At the r²SCAN level, Li2BrCl (space group R-3m) shows a cell volume per atom of 18.6 Å3/atom.